Computed values

crystal & space group & theory & net moment [μB per atom] \\
\hline
Gd₆Ni₂Sn & Immm & DFT (r2SCAN) & 0.00 \\
GeHf₂V₃ & P6₃/mmc & DFT (r2SCAN) & 0.17 \\